Relaxed structures from a DFT study of O at the Σ3 (112)[1-10] symmetric tilt grain boundary (coherent twin) in bcc W

They can include metastable forms and reference structures, such as a clean host or a free molecule. Learned potentials proposed many of the starting structures, and made any amorphous part.

A bicrystal and its third vector (OW120), relaxed in r2SCAN:
121
Lattice="8.9633 0 0 4.4816 8.2333 0 0 0.0001 26.1247" pbc="T T T"
W 4.48 0.482 0
W 8.965 0.481 0
W 4.481 3.226 0
W 8.965 3.225 0
W 4.481 5.97 0
W 8.965 5.97 0
W 2.241 2.29 1.373
W 6.723 2.287 1.371
W 6.723 5.032 1.37
W 11.205 5.033 1.371
W 6.723 7.778 1.37
W 11.205 7.777 1.373
W 4.482 1.38 2.634
W 8.963 1.379 2.634
W 4.482 4.124 2.633
W 8.963 4.124 2.633
W 4.483 6.868 2.633
W 8.963 6.869 2.633
W 2.241 0.451 3.934
W 6.723 0.451 3.933
W 2.241 3.194 3.931
W 6.723 3.195 3.935
W 6.723 5.939 3.934
W 11.204 5.937 3.933
W 4.482 2.282 5.221
W 8.964 2.281 5.222
W 4.481 5.026 5.221
W 8.965 5.027 5.221
W 4.482 7.772 5.221
W 8.964 7.772 5.222
W 2.241 1.371 6.516
W 6.722 1.371 6.522
W 2.241 4.113 6.52
W 6.723 4.115 6.517
W 6.723 6.858 6.515
W 11.203 6.863 6.516
W 4.481 0.458 7.818
W 8.964 0.457 7.815
W 4.483 3.204 7.818
W 8.963 3.204 7.817
W 4.484 5.949 7.813
W 8.962 5.949 7.816
W 2.242 2.285 9.12
W 6.723 2.292 9.107
W 6.727 5.036 9.107
W 11.204 5.05 9.084
W 6.723 7.771 9.097
W 11.203 7.784 9.108
W 4.481 1.363 10.415
W 8.955 1.362 10.4
W 4.484 4.117 10.398
W 8.966 4.111 10.409
W 4.478 6.848 10.409
W 8.966 6.85 10.411
W 2.241 0.368 11.64
W 2.251 3.308 11.591
W 6.719 0.459 11.674
W 6.715 3.187 11.691
W 6.724 5.93 11.685
W 11.202 5.962 11.674
O 2.012 1.928 13.062
W 8.898 2.219 13.062
W 4.557 2.275 13.062
W 4.484 4.995 13.062
W 8.96 5.001 13.062
W 4.438 7.69 13.062
W 8.988 7.743 13.062
W 6.719 0.459 14.45
W 6.714 3.188 14.433
W 6.724 5.93 14.44
W 2.241 0.368 14.484
W 2.251 3.308 14.533
W 11.202 5.962 14.451
W 4.481 1.364 15.709
W 8.955 1.362 15.725
W 4.484 4.117 15.727
W 8.966 4.111 15.715
W 4.478 6.848 15.716
W 8.966 6.85 15.713
W 2.242 2.286 17.005
W 6.722 2.293 17.017
W 6.726 5.036 17.017
W 11.204 5.05 17.04
W 6.723 7.772 17.027
W 11.202 7.784 17.016
W 4.481 0.458 18.306
W 8.964 0.457 18.31
W 4.483 3.204 18.307
W 8.963 3.205 18.308
W 4.484 5.95 18.311
W 8.962 5.949 18.308
W 2.241 1.371 19.608
W 6.722 1.372 19.602
W 2.241 4.113 19.604
W 6.723 4.116 19.607
W 6.722 6.858 19.609
W 11.203 6.864 19.608
W 4.482 2.282 20.903
W 8.964 2.282 20.903
W 4.481 5.027 20.903
W 8.965 5.027 20.903
W 4.481 7.772 20.904
W 8.964 7.773 20.903
W 2.241 0.451 22.191
W 6.723 0.451 22.192
W 2.241 3.194 22.193
W 6.723 3.195 22.19
W 6.723 5.939 22.191
W 11.204 5.938 22.191
W 4.482 1.38 23.491
W 8.963 1.38 23.49
W 4.482 4.124 23.491
W 8.963 4.124 23.491
W 4.482 6.869 23.491
W 8.963 6.869 23.491
W 2.241 2.29 24.752
W 6.723 2.288 24.754
W 6.723 5.032 24.754
W 11.205 5.033 24.753
W 6.723 7.778 24.754
W 11.205 7.778 24.752

A bicrystal and its third vector (OW60), relaxed in r2SCAN:
61
Lattice="4.4816 2.7444 0 -4.4816 5.4888 0 0 -0.0002 26.1619" pbc="T T T"
W 0.001 0.482 0
W 0.004 3.225 0
W 0.001 5.97 0
W 2.242 2.289 1.371
W -2.238 5.033 1.371
W 2.242 5.033 1.369
W 0.001 1.381 2.631
W 0.001 4.125 2.631
W 0.003 6.87 2.632
W -2.239 3.196 3.932
W 2.242 3.197 3.929
W -2.24 5.942 3.928
W 0.002 2.284 5.217
W 0.001 5.03 5.218
W 0.002 7.775 5.216
W 2.243 1.373 6.513
W -2.24 4.118 6.509
W 2.242 4.116 6.516
W 0.002 0.459 7.808
W 0.001 3.207 7.811
W 0.001 5.947 7.811
W 2.246 2.289 9.112
W -2.242 5.03 9.099
W 2.244 5.05 9.083
W -0.006 1.372 10.389
W 0.008 4.114 10.413
W -0.005 6.853 10.411
W 2.245 3.29 11.593
W -2.24 3.206 11.687
W -2.243 5.878 11.652
O 1.986 1.941 13.081
W -0.092 2.227 13.081
W 0.002 4.997 13.081
W 0.058 7.691 13.081
W -2.24 3.206 14.476
W -2.243 5.878 14.51
W 2.245 3.29 14.569
W -0.006 1.372 15.774
W 0.008 4.114 15.75
W -0.005 6.853 15.752
W 2.246 2.289 17.05
W -2.242 5.029 17.064
W 2.244 5.05 17.08
W 0.002 0.459 18.355
W 0.001 3.206 18.351
W 0.001 5.947 18.352
W 2.243 1.373 19.65
W 2.242 4.116 19.647
W -2.24 4.118 19.654
W 0.002 2.284 20.945
W 0.001 5.03 20.945
W 0.002 7.775 20.946
W -2.239 3.196 22.231
W 2.242 3.197 22.233
W -2.24 5.942 22.234
W 0.001 1.381 23.532
W 0.001 4.125 23.531
W 0.003 6.87 23.531
W 2.242 2.289 24.792
W -2.238 5.033 24.792
W 2.242 5.033 24.794

A bicrystal and its third vector (OW20), relaxed in r2SCAN:
21
Lattice="4.4816 0 0.0001 0 2.7444 0.0001 0.0004 0.0009 26.5235" pbc="T T T"
W 4.477 0.484 0
W 2.238 2.291 1.368
W 4.478 1.384 2.635
W 2.237 0.461 3.936
W 4.478 2.294 5.224
W 2.236 1.382 6.512
W 4.477 0.469 7.82
W 2.237 2.308 9.101
W 4.479 1.377 10.44
W 2.246 0.439 11.599
O 2.043 1.96 13.262
W 4.471 2.099 13.261
W 2.247 0.439 14.924
W 4.48 1.379 16.084
W 2.238 2.31 17.422
W 4.478 0.472 18.704
W 2.236 1.385 20.011
W 4.478 2.297 21.3
W 2.238 0.463 22.588
W 4.478 1.386 23.888
W 2.239 2.293 25.155
